DFT results

WMoAgAl9 (P312, no. 149) / WC / density of electronic states g(E) within roughly 0.4 eV on either side of the Fermi level: 0.445 states/eV per atom
Ag4SiGeSe5S (Cm, no. 8) / PBEsol / calculated band gap: 0.00 eV
Cd4MgS5 (I-4m2, no. 119) / HSE06 / calculated direct gap Eg,dir: 2.435 eV
Al2Y (I4/mmm, no. 139) / r2SCAN (remark: doubtful) / ħω_p,c: 3.909 eV / ρλ product along [001]: 19.39 10⁻¹⁶ Ω m²
Cu2ScGaS4 (I-4, no. 82) / r2SCAN / ΔEf: -1.04 eV atom⁻¹
RbCu3S2 (C2/m, no. 12) / BEEF-vdW / mean atomic volume: 19.8 A^3/atom
Sr2Na2AsPO8 (Amm2, no. 38) / PBEsol / electron band mass: 0.49 m_0
CaB2Te4 (Cccm) / PBEsol / wavenumber of the lowest-lying optical phonon at the Brillouin zone centre (negative if imaginary): 41.97 1/cm
RbNaOsO4 (I-4, no. 82) / MACE-MPA-0 (machine-learned potential) (remark: without LO-TO splitting) / highest optical phonon frequency at Γ: 859 1/cm
ZrGe (F-43m) / OFR2 / calculated band gap: 0.18 eV [experiment: ZrGe (Pnma): band gap 0 eV (metallic, no gap)]
HgIn2Se2 (R-3m, no. 166) / r2SCAN / ΔEf: -0.50 eV atom⁻¹
GaAl4N5 (I-4, no. 82), at 2.5 gigapascals / PBEsol / calculated band gap: 3.25 eV
InAl2GaAs2Sb2 (Pm, no. 6), +1.5% biaxial strain parallel to (010) / r2SCAN / mean atomic volume: 27.9 A^3/atom
Li4SrSb2 (R-3m, no. 166) / PET-OMat-S (machine-learned potential) / incompressibility: 30 GPa
Ca3ZnO4 (Cmmm, no. 65), -2.4% uniaxial strain parallel to [001] / optB88-vdW / mean atomic volume: 12.8 A^3/atom
Cs3NbSeTe3 (R3m, no. 160) / r2SCAN / electron band mass: 1.07 m_0